Calculated properties

1. Zr2NbRh in P4/mmm, (110) surface, 4.7 Å film: r2SCAN meta-GGA work function 3.78 eV